Computed values

RbPb2PBr2 (P-6m2), Se substituting for Br (Se_Br), 25% Se doping by DFT-HSE06 (remark: doubtful: the moment doesn't fit the electron count, so bands are partly filled on this k-mesh) -> computed gap between the highest occupied and lowest unoccupied levels 0.000 eV, total magnetic moment per cell 0.747 μB, largest atomic spin magnetic moment 0.189 μB
LiSbSe2 (P21/m), neutral Sb interstitial, 32-atom cell by DFT-PBEsol -> computed gap between the highest occupied and lowest unoccupied levels 0.000 eV
Ga6AsSb5 (Cm), Sn substituting for Ga (Sn_Ga) (site 4 of 6), 1 in every 18 substituted by DFT-PBEsol -> computed gap between the highest occupied and lowest unoccupied levels 0.000 eV
In2AlSb3 (I-4m2), Ge substituting for In (Ge_In), 25% Ge doping by DFT (LDA) -> computed gap between the highest occupied and lowest unoccupied levels 0.000 eV
ordered In0.5Al0.5N (P3m1), neutral In vacancy (V_In), 36-site supercell by DFT-HSE06 -> computed gap between the highest occupied and lowest unoccupied levels 0.746 eV, total magnetic moment per cell 3 μB, largest atomic spin magnetic moment 0.541 μB
BiSb3Te6 (Cm) by r2SCAN+rVV10 -> computed gap between the highest occupied and lowest unoccupied levels 0.133 eV
PbSn4Se5 (I4/mmm) by SCAN -> computed gap between the highest occupied and lowest unoccupied levels 0.090 eV
Mn4Al11 (P-1) by DFT-PBEsol -> computed gap between the highest occupied and lowest unoccupied levels 0.000 eV
Ga3Al5P4Sb4 (R3m), neutral Al vacancy (site 3 of 5), 48-atom cell by DFT-PBE -> computed gap between the highest occupied and lowest unoccupied levels 0.000 eV
Si6GeSn5 (P3m1), Ga substituting for Sn (Ga_Sn) (site 5 of 5), 1 in every 15 substituted by DFT-PBE -> computed gap between the highest occupied and lowest unoccupied levels 0.000 eV
wurtzite InAs (P63mc), neutral O interstitial, 36-atom cell by DFT-PBEsol -> computed gap between the highest occupied and lowest unoccupied levels 0.000 eV
chalcopyrite AgGaTe2 by DFT (LDA) -> computed gap between the highest occupied and lowest unoccupied levels 0.150 eV
LaYAl2O6 (R32), Pb substituting for Al (Pb_Al), 1 in every 8 substituted by HSE06@PBE -> computed gap between the highest occupied and lowest unoccupied levels 1.101 eV, total magnetic moment per cell 1 μB, largest atomic spin magnetic moment 0.242 μB
ordered Sn0.2Si0.8 (C2/m), Ga substituting for Si (Ga_Si) (site 4 of 4), 1 in every 24 substituted by DFT-PBE -> computed gap between the highest occupied and lowest unoccupied levels 0.000 eV
ordered Ga0.25Al0.75N (P3m1), C substituting for N (C_N) (site 4 of 4), +3% equibiaxial strain parallel to (0001), C doping level 6.25% by HSE06+D3(BJ) -> computed gap between the highest occupied and lowest unoccupied levels 1.179 eV
ordered CdSi0.5Ge0.5As2 (I-4), neutral Si vacancy (V_Si), 32-site supercell by PBEsol+D3(BJ) -> computed gap between the highest occupied and lowest unoccupied levels 0.000 eV